Formula	Space group	Functional	Absorption cross section per unit volume of a small sphere in water from 400 to 700 nm [μm²/μm³]	Absorption cross section per unit volume of a small sphere in water from 700 to 1350 nm [μm²/μm³]
rhombohedral AgAu8Ga6	#148	DFT-r2SCAN	14	2.3
Sc4InGaO	Cmcm	DFT-r2SCAN	20	5.1
rhombohedral Mg3Rh4Ti	#166	DFT-r2SCAN	14	6.5
tetragonal CuSn2Y	#129	DFT-r2SCAN	20	3.8
monoclinic Ca2Mg3Ni2	#12	DFT-r2SCAN	21	5.5
tetragonal COTi2	#141	DFT-r2SCAN	32	5.3
rhombohedral Ir7La3Zn2	#166	DFT-r2SCAN	14	3.2
monoclinic Ga6NiPt	#12	DFT-r2SCAN	15	3.4